{"compound": "zinc-blende gallium(III) phosphide", "space_group": "F4̄3m", "system": "Cu at an interstitial site (Cuᵢ), q = +1, without phonon-carrier scattering", "method": "r2SCAN + T-matrix and Boltzmann transport", "remark": "this method missed its lab check on dopants that give free carriers; the defect's scattering is probably a little low; may not be converged in the phonon mesh", "threshold defect concentration (10% decrease in lattice thermal conductivity κ_lat, 300 K) [cm⁻³]": 7.1e+17, "threshold defect concentration (50% decrease in lattice thermal conductivity κ_lat, 300 K) [cm⁻³]": 2.9e+19}
{"compound": "cubic aluminum arsenide", "system": "Mg at an interstitial site (Mgᵢ), q = +2, without phonon-carrier scattering", "method": "PBEsol (partly with r2SCAN force constants) + T-matrix and Boltzmann transport", "remark": "the same calculation in r2SCAN missed its lab check on dopants that give free carriers; the defect's scattering is probably a little low", "threshold defect concentration (10% decrease in lattice thermal conductivity κ_lat, 300 K) [cm⁻³]": 1.1e+19, "threshold defect concentration (50% decrease in lattice thermal conductivity κ_lat, 300 K) [cm⁻³]": 1.8e+20}